DFT results

| formula | space group | theory | remark | result |
|---|---|---|---|---|
| TlAuO2 | R-3m | r2SCAN | with spin-orbit coupling | energy above competing phases 54 meV/atom |
| Pb<sub>15</sub>CaSe<sub>16</sub> | No. 229 | HSE06 | - | calculated band gap 0.74 eV |
| FePt8Ga7Sn8 | F-43m | r2SCAN | the magnetic order is undecided | net magnetic moment 0.00 μB per atom |
| ZnCd<sub>2</sub>Se<sub>3</sub> | No. 9 | the study of doping limits (r2SCAN+rVV10, against HSE06's band edges) | - | n-type doping limit below the conduction-band bottom -0.63 eV; p-type doping limit above the valence-band top -0.25 eV; lower doping limit -0.63 eV |